Calculated properties

| Compound | Symmetry | Case | Functional | Remark | Result |
|---|---|---|---|---|---|
| an isolated pair of neutral Kr and Cs atoms | - | lowest electronic state found, spin-unrestricted | scalar-relativistic PBE0 | unlike r2SCAN's | difference between the numbers of majority- and minority-spin electrons at 1.1 Å 1 |
| intermediate in the aqueous cleavage of the Si-O bond of Si(OSiH3)2(SiH3)-OSiH3 (a cluster model of silicon's native oxide) by HF | - | 3 further explicit waters, etchant at 1 mol/L, associative path; at this point: adduct | ωB97M-V/SMD//B3LYP-D4 | - | Si-O WBO (bond to leaving group) 0.46; IAO charge on the central Si atom 1.53 e; leaving-oxygen IAO charge -0.97 e; Si–F Wiberg index for the newly created bond 0.45 |
| (0001) face of 4H-SiC with each surface silicon capped by a single hydrogen atom | - | loss peak (mostly the Si-H stretch of SiH bonded to three C) in the infrared difference spectrum (after less before, reacting groups only, field normal to the surface, 20 cm-1 line width) of the step Si-H* + MoO2Cl2 → Si-MoO2Cl* + HCl, lateral cell size 1.0 nm² | r2SCAN+rVV10 | not checked against measurements; the product may have lower forms | IR intensity loss per cell (equivalent single line of the same peak height) 80 km/mol |
| CuAu-ordered GaAlAs2 | P-4m2 | Ir on Al's site, an ordered alloy | DD-RSH-CAM | spin-orbit coupling matters here, and is left out; less sure for a partly filled d or f shell; a charge may not be stable | (-2/-1) thermodynamic transition level above the valence band edge 1.93 eV; (-2/-1) thermodynamic transition level below the conduction band edge 0.11 eV |
| AlPd | P2₁3 | interstitial O atom | r2SCAN + defect scattering theory | not checked against measurements | residual resistivity per atomic percent in the dilute limit 48.0 μΩ cm per at.% |
| the gas-phase dissociation HfCl(OH)⁺ → HfCl + OH⁺ | - | - | ωB97M-V//ωB97X-D3(BJ) | not checked against measurements | D(0 K) 11.56 eV |
| m-hafnia | - | O interstitial neighboring a Sn-on-Hf substitution, charge -2, atom: O with 3 Hf at 2.06 to 2.19 Å and 5 O at 2.36 to 2.60 Å, part of the defect | r²SCAN | - | ground-state partial charge on oxygen from Bader analysis -1.28 e |
| H/Si(100)-(2×1) at one H per dimer atom | - | (dimethylamino)trimethylsilane adsorbed, 1.18 nm² surface unit cell, gas-phase pressure of 10 Pa | transition-state theory on r2SCAN+rVV10 | not checked against measurements | log₁₀ of the equilibrium fractional surface coverage of the undissociated molecule at 250 °C, reactions excluded -9.3 |
| gallium zinc oxide (amorphous, 1 Ga per 1 Zn) | - | O atom (bonded to 4 Zn at 1.96 to 2.09 Å), quenched structure 2, no defects | HSE06 on r2SCAN geometries | such values missed their lab check; a learned potential made the glass | electric quadrupole coupling constant C_Q of the O-17 nucleus 0.94 MHz |
| reaction Ti(C6H6)* → Ti(cyclo[CCHCHCHCHCH])* + H* on Al-terminated γ-TiAl(110) | - | - | harmonic transition-state theory on r2SCAN+rVV10//rev-vdW-DF2 | the same calculation in rev-vdW-DF2 missed its lab check on barriers; the energy of spin polarization is rev-vdW-DF2's; the slab's lower magnetic state isn't used | log10 k_fwd (s⁻¹) at 200 °C -5.8; log10 k_fwd (s⁻¹) at 300 °C -2.6; log10 k_fwd (s⁻¹) at 400 °C -0.3 |
| fluorinated β-Ga2O3(010), with 11.6 F per nm² | - | ligand transfer F* + SiHCl(CH3)2 → Cl* + SiHF(CH3)2, which hands Cl to a top Ga atom (originally bonded to 3 F and 2 O), 1.37 nm² cell | RPBE//r2SCAN+rVV10 | not checked against measurements; includes a rearrangement after desorption; the ligand ends on another atom; the surface is metastable, as it has a lower form | energy change on desorption of the gaseous product -1.54 eV |
| amorphous SiO₂ with 4.1×10¹⁴ OH/cm² | - | reaction O-H* + MoF6 → O-MoF5* + HF at a full inhibitor layer of butylphosphonic acid (bound by BuPO3H2 + OH* → PC4H10O3* + H2O; 3.4 per nm²), less one molecule per cell,, lateral cell area: 1.45 nm² | r2SCAN+rVV10 | not checked against measurements; one patch of a glass that a learned potential made; the separated products may be too high; the slab has a lower form | net reaction energy with reactants and products at infinite separation 0.09 eV |